CaGaRh2Si(100) (space group #129), 4.1 Å slab by HSE06 => electron work function 3.9 eV
ScSe3Si, Tl_Si center in a sheet, site fraction 1/8 by GGA-PBEsol => total magnetization of the cell 1 μB, largest local magnetic moment (spin contribution) 0.135 μB